1. monoclinic Ge3SSeTe (Cm): GGA-PBEsol lattice constant a 7.091 Å, lattice constant b 3.961 Å, lattice constant c 9.629 Å, density 5.607 g/cm³, mean distance to the nearest neighbour 2.613 Å, mean distance from Ge to its 3 nearest neighbours 2.669 Å
2. LiFeF4 (Cmmm), +0.8% uniaxial strain along [100]: HSE06 lattice constant a 6.447 Å, lattice constant b 6.777 Å, lattice constant c 3.058 Å, density 3.450 g/cm³, mean distance to the nearest neighbour 1.940 Å, shortest distance from Fe to its first shell of neighbours 1.880 Å
3. tetragonal PbMg2GeAs4 (I-4): r²SCAN lattice constant a 6.047 Å, lattice constant c 11.76 Å, density 4.850 g/cm³, mean distance to the nearest neighbour 2.519 Å
4. InGa2PAs2 (Cm): r²SCAN lattice constant a 13.46 Å, lattice constant b 4.043 Å, lattice constant c 5.756 Å, density 5.097 g/cm³, mean distance to the nearest neighbour 2.433 Å, β of the conventional cell 115.2 °
5. tetragonal MoB (I4_1/amd): r²SCAN lattice constant a 3.115 Å, lattice constant c 16.97 Å, density 8.613 g/cm³, mean distance to the nearest neighbour 2.090 Å, shortest distance from Mo to its first shell of neighbours 2.312 Å, longest distance from Mo to its first shell of neighbours 2.508 Å [lab value: a = 3.1, c = 16.97 Å (tetragonal), density 8.77 g/cm³ (α, tetragonal, theoretical density)]
6. orthorhombic V2TiO4 (Imma): HSE06 lattice constant a 6.039 Å, lattice constant c 8.406 Å, density 4.631 g/cm³, mean distance to the nearest neighbour 1.915 Å
7. monoclinic AlBN2 (Cm), +1% isotropic strain within the (010) plane: rev-vdW-DF2 lattice constant a 11.45 Å, lattice constant b 2.670 Å, lattice constant c 4.959 Å, density 3.058 g/cm³, mean distance to the nearest neighbour 1.598 Å, shortest distance from Al to its first shell of neighbours 1.880 Å
8. tetragonal InV3 (P4/mmm): r²SCAN lattice constant a 3.124 Å, lattice constant c 6.208 Å, density 7.333 g/cm³, mean distance to the nearest neighbour 2.630 Å, mean distance from V to its 9 nearest neighbours 2.666 Å